Simulation summary

BiO4Y [C2/c, no. 15] was studied in DFT (PBEsol) (remark: doubtful), where its static dielectric constant equals 20.5.

As2HfRh2 [P-3m1, no. 164] was studied in DFT (PBEsol), where its enthalpy of formation equals -0.64 eV atom⁻¹.

GeO4Ti [P-42_1m, no. 113] (SL with (m, n) = (2, 2)) was studied in DFT (r2SCAN), where its calculated band gap equals 1.97 eV.

chalcopyrite AIS was studied in DFT (PBEsol) (remark: doubtful: the gap is so narrow that the bands may be inverted), where its reciprocal of the direction-averaged inverse hole effective mass equals 0.150 m0.

Na4SiGeO6 [Cm] (1 + 1 superlattice) was studied in G0W0+BSE, where its binding energy of the first direct exciton equals 1.209 eV, its lowest bright exciton energy equals 5.888 eV and its refractive index n at 589 nm with electron-hole interaction equals 1.585.

ordered Mg0.75Zn0.25Se0.25S0.25Te0.5 [Pm, no. 6] (SL with (m, n) = (2, 2)) was studied in DFT-LDA (remark: doubtful: it includes the strain energy of another functional's geometry), where its enthalpy of formation equals -0.92 eV atom⁻¹.

Within DFT (PBEsol), MgTe [Fm-3m] is found to have an onset energy of strong light absorption (abs. coeff. 10/μm) of 2.485 eV, an optical reflectance for 589 nm light of 32.85 %, an optical constant n at 589 nm of 3.685, a k (589 nm) of 0.003 and an optical constant n at 193 nm of 1.172.

Within DFT (PBEsol), MnRh5 [Cmmm] is found to have a mean atomic volume of 13.3 A^3/atom.